Computed values

* thermal ALD NiSi grown on (010) NiSi terminated by both Ni and Si (b < a < c) with Ni(Me-amd)2 and SiH4 dosed in that order, doses: 10 Pa for 2 s then 100 Pa for 10 s, with 5 s purges, Me-amd: N,N'-dimethylacetamidinate: a mean-field microkinetic model on RPBE//rev-vdW-DF2 (worse than guessing on published processes) (remark: this model missed its lab check; may include a sideways shift of the top layer, which this method favours; growth from the precursor alone may be false; the precursor already loosens a ligand as it lands; the model has no sink for the precursor's carbon, so any that stays limits growth; saturation is unsure, as dense layers rebuild the surface; unlimited, CVD-like growth from an endless supply of gas, with solid C favoured; the amount may depend on the film's assumed reach) net growth per cycle (GPC) of Ni at 400 °C 8900 atoms/nm², net growth per cycle (GPC) of Si at 400 °C 9200 atoms/nm²
* zircon-type hafnium(IV) silicate, N_O-Si_Hf pair, charge 0, spin 1/2, about Cs symmetry, nucleus: O with 2 Si at 1.66 to 1.80 Å and 1 Hf at 2.48 Å, 2.64 Å from the atom with the most spin, mean of 2 alike: HSE06 ¹⁷O A-tensor eigenvalue of smallest magnitude -4.22 MHz, intermediate-magnitude principal value of the ¹⁷O hyperfine tensor -4.55 MHz, oxygen-17 hyperfine interaction tensor eigenvalue farthest from zero -14.4 MHz, core-polarization contribution to the ¹⁷O isotropic hyperfine coupling constant 2.23 MHz
* wurtzite AlN [P63mc], Ge on Al's site next to Li on Al's site, charge 0, spin 1/2, about Cs symmetry, nucleus: Al with 4 N at 1.87 to 1.90 Å, 1.89 Å from the atom with the most spin: PBEsol on HSE06 geometries ²⁷Al CQ 4.19 MHz, N↑ − N↓ in the atom's Voronoi cell 0.002 electrons
* 2H-tungsten(IV) selenide [#194], P_Se-Ta_W pair, 2H polytype, at the measured lattice, charge 0, Cs symmetry, local vibrational mode: the highest of 3: r2SCAN fractional contribution of the defect's phosphorus atom to the kinetic energy of the mode 0.88, fraction of the mode's kinetic energy on a W atom 2.37 Å from the defect's P atom 0.07, fraction of the mode's kinetic energy on a W atom 2.38 Å from the defect's P atom 0.03, inclination to the c axis of the motion of the phosphorus atom in the defect 58 deg
* α-Al2O3 [R-3c], interstitial Mo, charge +1, spin 1/2, about Ci symmetry, nucleus: Al with 6 O at 1.84 to 1.98 Å, 3.69 Å from the atom with the most spin, mean of 2 alike: PBEsol on HSE06 geometries N↑ − N↓ in the atom's Voronoi cell 0.001 electrons
* platinum [#225], Sb solute substituting for Pt at the 60° dislocation with Burgers vector 1/2⟨110⟩, Burgers vector 1/2⟨110⟩, line along ⟨110⟩, glide plane (111), one defect per 8.3 Å of line: RPBE on PBEsol geometries (remark: the same calculation in r2SCAN missed its lab check in other metals) defect–dislocation binding energy, positive for attraction 0.68 eV
* dehydrated a-SiO2 (strained, exposed Si sites, 1.4 free OH nm⁻²), surface Si atom (bonded to 4 O, and to Cl of the adsorbate; 1.4 Å below the adsorbate-free surface's top heavy atom) beside intact adsorbed HfCp2Cl2, coverage 0.69 per nm²: r2SCAN on r2SCAN+rVV10 geometries (remark: one small patch, and a learned potential made the glass; the surface is metastable, as it has a lower form) Bader charge on Si in the ground state 3.18 e, q_Bader(Si) with the core hole (hole charge included) 3.13 e
* gas-phase protolysis Ru(CH2CHCH2)2(cod) + HCl → Ru(CH2CHCH2)(cod)Cl + CH3CHCH2, cod: 1,5-cyclooctadiene: PW6B95-D3(BJ)//ωB97X-D3(BJ) (remark: the same calculation in ωB97M-V missed its lab check on activation energies) relative enthalpy ΔH of the singlet TS in step 1 of 2 at 298 K (separated reactants as zero) 52.9 kJ mol⁻¹
* Ni2Si [Pnma], interstitial Br, Br takes a site of Si and pushes that atom out, under 1 bar each of HBr and H2, if no compound forms: PBEsol on rescaled r2SCAN geometries (remark: not checked against measurements; the whole cell distorts with the interstitial, so it may depend much on the cell's size; the small cell strains the interstitial, raising its energy) log10 of the equilibrium concentration of dissolved Br in atoms per host atom at 100 °C -108.5, log10 of the equilibrium concentration of dissolved Br in atoms per host atom at 400 °C -62.4, log10 of the equilibrium concentration of dissolved Br in atoms per host atom at 800 °C -40.9
* reaction Rh(C2H4)2(Cp)* → Rh(C2H4)2* + (Cp)* on Rh(111) precovered with 10.2 O per nm², 1.57 nm² cell: optB88-vdW//rev-vdW-DF2 (remark: the same calculation in rev-vdW-DF2 missed its lab check on clean surfaces' barriers; includes a transfer of charge that depends on the cell, and is probably overstated; the barrier may be too high, as the path starts above the reactants' lowest state; DFT didn't follow the whole path) Ea from the adsorbed reactant 1.47 eV
* ScAl [#221], vacancy-mediated Be diffusion, on Al's site, paired with a vacancy of Al: r2SCAN QTAIM charge of Be in the ground-state configuration -1.20 e, m_Be, lowest-energy state 0 μB, defect relaxation volume in the ground state -10.0 Å3, minimum Be-Sc distance in the ground state 2.79 Å, minimum Be-Al distance in the ground state 3.36 Å
* gaseous YCl3(NH3), name: amminetrichloroyttrium: binary-encounter-Bethe (BEB) theory on G0W0 levels//ωB97X-D3(BJ) (remark: not checked against measurements) total electron ionization cross section at 100 eV 17.2 Å², total electron ionization cross section at 200 eV 13.3 Å², total electron ionization cross section at 500 eV 7.65 Å², total electron ionization cross section at 1000 eV 4.59 Å²
* cluster of 2 Mg atoms on the 2×1-reconstructed Si(100) surface with one H adsorbed on each dimer atom, lowest form found, unreacted with the surface: PBEsol (remark: the same calculation in r2SCAN+rVV10 missed its lab check; the intact adatom is only metastable) energy released per atom when isolated adatoms aggregate into the cluster (positive if exothermic) 0.17 eV, dissociation energy for loss of one atom as an isolated adatom 0.33 eV
* interstitial H near the SiO2/Al0.25Ga0.75N interfaces on both polar faces, 1.5 Å into the amorphous SiO2 from interface 1, the metal face, (0001), of Al0.25Ga0.75N against SiO2, bonded to 1 O at charge +1, bonded to 1 Ga at charge -1, Fermi level at the VBM of Al0.25Ga0.75N, against H2 molecules: HISS (remark: one site in one model; the H stays a proton, with its electrons on the stack's own atoms; not checked against measurements) formation energy (q = 0) 0.86 eV
* near-interface N_O in an a-Al2O3/a-In3GaZn2O8 stack, 6.9 Å into the amorphous In3GaZn2O8 from interface 1, at a site bonded to 1 Ga + 1 In + 2 Zn: HSE06 (remark: one site in one model; a metastable level; this method missed its lab check) Et − Ev (0/-1), a-In3GaZn2O8 1.02 eV, thermodynamic transition level (0/-1), energy below the conduction band minimum of amorphous In3GaZn2O8 1.25 eV, Et − Ev (0/-1), a-Al2O3 0.89 eV, thermodynamic transition level (0/-1), energy below the conduction band minimum of amorphous Al2O3 4.54 eV
* AlN (P63mc) with O on 6.25% of the N sites (3.0×10²¹ cm⁻³), periodic array of neutral dopants, at the undoped r2SCAN lattice, no spin-orbit coupling: r2SCAN (remark: not checked against measurements) doped-to-undoped band velocity ratio at the Fermi surface, corrected for supercell band folding 0.98, retained spectral weight (unfolded band, Fermi surface) 90 %, contribution of oxygen orbitals to the band on the Fermi surface (FS) 4.4 %, projected weight of the undoped band on the atom to be replaced, at the Fermi surface 1.2 %
* layered hexagonal phase of AlN containing calcium at 16.7% and titanium at 16.7% of the cation sites, constrained to stay flat, clamped to the wurtzite phase's (0001) plane at -1% biaxial strain, one quasi-random Al32Ca8Ti8N48 cell: r2SCAN+rVV10 volume per cation 20.58 Å3, lattice parameter ratio c/a 1.427, average biaxial film stress σf (compressive negative) -31.6 GPa
* decomposition of surface-bound HCOOH to surface-bound CHOH and O on Mo(110) with 5.3 coadsorbed I atoms per nm², 1.12 nm² cell: rev-vdW-DF2 (remark: not checked against measurements) ΔE_rxn (species adsorbed separately) -1.01 eV
* gaseous Hf(OMe)3(SMe), name: (methanethiolato)trimethoxohafnium: binary-encounter-Bethe (BEB) theory on G0W0 levels//ωB97X-D3(BJ) (remark: not checked against measurements) total electron ionization cross section at 70 eV 26.6 Å², total electron ionization cross section at 100 eV 26.0 Å², total electron ionization cross section at 200 eV 20.8 Å², total electron ionization cross section at 500 eV 12.3 Å², total electron ionization cross section at 1000 eV 7.46 Å²
* SiO2/Si(001) (model 3), Si dangling bond (backed by three Si, a centre of the Pb family) with added OH near the interface, 0.9 Å into the Si from interface 1: TASK (remark: one site in one model; one charge is only metastable; a lower structure may be missing; the passivant also bonds to other atoms; includes a wider rearrangement of the stack; its rebonding leaves an atom further out short of a bond; its depth differs with its charge; the same calculation in HSE06 missed its lab check) (+2/0) charge transition level above the Si VBM -1.06 eV, (+1/0) charge transition level above the Si VBM -1.88 eV
* hafnium zirconate [#7], Al_Zr-Al_Zr pair, polar orthorhombic phase, Hf and Zr in alternate (001) planes, charge -1, spin 1/2, about C1 symmetry, nucleus: Al with 5 O at 1.86 to 2.20 Å, part of the defect, 2.74 Å from the atom with the most spin: HSE06 (remark: this charge is never the stable one; the isotropic part lacks core polarization) isotropic hyperfine parameter a for ²⁷Al -4.61 MHz, axial part b of the aluminum-27 hyperfine interaction (A∥ = A_iso + 2b) 0.60 MHz
* CH3N(CH2)CH2CH2N(CH3)CH3(ads) on (Al,Co)-terminated CoAl(110) with AlCl(ads) already present at 4.4 nm⁻², 0.91 nm² cell: rev-vdW-DF2 (remark: this method missed its lab check on clean surfaces) energy of formation from CH4(g), NH3(g) and H2(g) 4.94 eV, shift in adsorption energy vs. the clean surface (positive if weaker) 0.24 eV
* a-InGaO (In:Ga = 1:1), O atom (bonded to 3 In and 1 Ga; to 2 In and 1 Ga without the defect; 2.96 Å from the defect) at interstitial H (charge -1; as H on metal; nearest metals Ga at 1.8 Å, In at 1.9 Å, In at 3.0 Å, In at 3.6 Å and In at 3.7 Å): r2SCAN (remark: not checked against measurements; a learned potential made the glass; usually not the lowest form at this charge; includes a lasting rearrangement of the glass; without the cell's charged background, about 0.2 eV higher per unit of positive charge; with the core hole its sign may differ) O 1s binding energy shift in the initial-state approximation, relative to the O mean in the pristine film -0.12 eV, defect-induced initial-state shift in the O 1s binding energy of the same atom 0.01 eV
* decomposition of adsorbed Ti(CH3)Cl3 to adsorbed Ti(CH3)Cl2 and adsorbed Cl on aluminum-terminated Al3Ti(110) with 17.1 preadsorbed aluminum atoms per square nanometer, 1.4 nm² cell: rev-vdW-DF2 (remark: DFT didn't follow the whole path) dTS(Ti-Cl), breaking bond 2.83 Å, ν‡ (magnitude of the imaginary frequency, fixed slab) 19 cm-1, net Bader charge on the adsorbate in the activated complex -0.83 e, ΔE_ZPE‡ for the forward reaction -0.01 eV
* reaction SiH3N(CH3)2* → N(CH3)2* + SiH3* on Ru/Si-terminated CsCl-type RuSi(110) precovered with 12.3 O per nm², 0.97 nm² cell: RPBE//rev-vdW-DF2 (remark: the surface itself rearranges; counts from the reactant's rearranged layer; the top may be too high, as its layer is in a higher form than the reactant's; the search may have missed a lower arrangement of the layer; may include a further rebuilding of the surface; it binds differently on the clean surface) transition-state destabilization relative to the clean surface, both energies referenced to the gas (positive = less stable) 2.71 eV
* hexagonal gallium mononitride, Mn_Ga-V_N pair, charge +1, spin 2, about Cs symmetry, nucleus: Ga with 4 N at 1.94 to 1.98 Å, 3.25 Å from the atom with the most spin: HSE06 (remark: the isotropic part lacks core polarization) ⁶⁹Ga isotropic hyperfine coupling 19.7 MHz, ⁶⁹Ga anisotropic hyperfine parameter b (A∥ = a + 2b) 0.87 MHz
* zinc-blende GaAs [F-43m], Ga on As's site next to N on As's site, charge +1, spin 1/2, about C1 symmetry, nucleus: As with 4 Ga at 2.44 to 2.54 Å, 3.83 Å from the atom with the most spin: DD-PBE0 on HSE06 geometries ⁷⁵As nuclear quadrupole coupling constant 24.9 MHz, N↑ − N↓ in the atom's Voronoi cell 0.053 electrons
* lead zirconium oxide [#55], As_O, on the 4e site with 2 Zr + 2 Pb neighbours at a mean 2.33 Å: r2SCAN with HSE06 band edges (remark: such peaks were too low in GaN; this method missed its lab check on levels) free-to-bound emission peak (radiative electron capture, initial q = 0) 1.41 eV
* beta-gallia, Cl_O-Fe_Ga pair, charge +1, spin 5/2, on the O site with 3 Ga at a mean 1.91 Å and the Ga site with 6 O at a mean 2.00 Å, about C1 symmetry, nucleus: O with 2 Ga at 1.84 to 1.95 Å and 1 Fe at 1.95 Å, 1.95 Å from the atom with the most spin: HSE06 ¹⁷O A_iso -14.7 MHz, ¹⁷O anisotropic hfi parameter (A∥ − a)/2 -2.75 MHz, quadrupolar coupling constant χ of oxygen-17 4.50 MHz, EFG asymmetry parameter η 0.78, N↑ − N↓ in the atom's Voronoi cell 0.147 electrons, net s-electron spin within the atom's projector augmented-wave sphere 0.009 electrons
* clean NiAl(110), ordered monolayer of the carboxylic acid C12H24O3 (R-COOH → RCOO* + ½ H2, R = 11-hydroxyundecyl), 3.46 molecules per nm², 2 per cell: rev-vdW-DF2 (remark: not checked against measurements) per-molecule reaction energy ΔEr (from the uncoated surface and gaseous reactant, ΔEr < 0 favorable) -2.44 eV, SAM formation energy per area vs the unfunctionalized surface and gas-phase precursor (favorable when negative) -8.5 eV/nm², work function Φ of the uncoated substrate 4.89 eV
* Ru growth on Ru(10-11) by thermal ALD with alternating pulses of (p-cymene)Ru(1,3-CHD) and H2O, doses: 10 Pa for 2 s then 100 Pa for 10 s, with 5 s purges, chd: 1,3-cyclohexadiene, cymene: p-cymene: a mean-field microkinetic model on optB88-vdW//rev-vdW-DF2 (worse than guessing on published processes) (remark: this model missed its lab check; the model has no sink for the precursor's carbon, so any that stays limits growth; self-limited growth) net growth per cycle (GPC) of Ru at 300 °C 1.1 atoms/nm², net growth per cycle (GPC) of Ru at 400 °C 0.93 atoms/nm²
* In-Ga-Zn oxide (amorphous, 1:1:4 metal atomic ratio), Zn atom (bonded to 4 O; 3.31 Å from the defect) at an O vacancy holding one H (charge -1; as H on metal; the missing O was bonded to 1 In and 2 Zn; nearest metals Zn at 1.6 Å, Zn at 1.8 Å, In at 1.8 Å, Zn at 2.8 Å and In at 2.9 Å): LAK on r2SCAN geometries (remark: such values missed their lab check; a learned potential made the glass; metals trap two of the electrons, and in HSE06 such forms are almost never as stable as charge +1) ⁶⁷Zn quadrupole coupling C_Q (eQV_zz/h) -23.8 MHz